[DFT (r2SCAN)] Li2MgSnS4 (space group I-4, No. 82): mean atomic volume = 22.3 A^3/atom
[r²SCAN+rVV10] Pb3Bi2Te2Se4 (space group R-3m): mean atomic volume = 30.8 A^3/atom
[r²SCAN+rVV10] CsScTe2 (space group R-3m): mean atomic volume = 35.4 A^3/atom
[r²SCAN+U] KGdCoO3 (space group Cmcm): mean atomic volume = 16.6 A^3/atom